Computed values

When F diffusion along the Σ9 (221)[1-10] symmetric tilt grain boundary in fcc Rh is calculated with RPBE (remark: the same calculation in r2SCAN missed its lab check), the migration barrier of the F_Rh–V_Rh complex in the [11̄0] direction is 0.94 eV, the migration barrier of the F_Rh–V_Rh complex in the [114̄] direction is 1.17 eV, the Em of interstitial F along [11̄0] is 0.07 eV and the Em of interstitial F along [114̄] is 2.05 eV.